DFT results

Hf0.5Zr0.5O2:Ba (Pca2₁, 3.12% cation-site substitution, 1.56% of O sites vacant for charge balance), (111) film, -3% biaxial strain, one Zr16Hf15BaO63 SQS
functional: r2SCAN+rVV10
⟨δ_polar⟩ of the anions from fluorite sites: 0.312 Å